[PBEsol+D3(BJ)] cubic Ag₃SO₄F (space group P4̄3m, No. 215): effective mass of electrons = 0.43 m0
[HSE06+D3] triclinic C₁₁H₁₂FAtN₄O₃ (space group P1, No. 1): effective mass of electrons = 1.81 m0
[DFT (PBEsol)] kyanite (Al₂SiO₅), biaxially strained by +2% in the (001) plane (remark: doubtful: a label or description may not fit the structure that was computed): effective mass of electrons = 0.40 m0
[r2SCAN+D3(BJ)-ATM] triclinic C₇H₃ClN₂O₂ (space group P1̄, No. 2), pressure: 6 GPa: effective mass of electrons = 3.44 m0
[HSE06 hybrid DFT] AcCd2BiO6 (space group R3), -1.2% biaxial strain in the (0001) plane: effective mass of electrons = 0.29 m0
[DFT-LDA] C6H6INO (space group P21), at 0.5 GPa (remark: doubtful): effective mass of electrons = 5.51 m0
[vdW-DF-C09] monoclinic C₆H₉TlF₃NO (space group P2₁/c, No. 14) (remark: doubtful): effective mass of electrons = 3.27 m0
[PBEsol+D3(BJ)] BaCdO2 (space group P4/nmm): effective mass of electrons = 0.24 m0
[DFT (PBEsol)] monoclinic AlLu₄SiNO₈ (space group P2₁/c, No. 14): effective mass of electrons = 0.40 m0
[HSE06+D3] monoclinic C₆H₄N₂O (space group P2₁/c, No. 14), pressure: 2 GPa (remark: doubtful: the result may have an error that comes from the set-up or the analysis): effective mass of electrons = 7.15 m0
[DFT-LDA] monoclinic C₃Br₃N₃ (space group C2/c, No. 15), fixed C₃Cl₃N₃ cell: effective mass of electrons = 1.53 m0
[r2SCAN meta-GGA] cubic ReAg₂Cl₆ (space group Fm3̄m, No. 225): effective mass of electrons = 0.39 m0